DFT results

At the r2SCAN level, MnCo₂Ga₅ [P4₂/m] shows a V/N of 15.1 Å3/atom.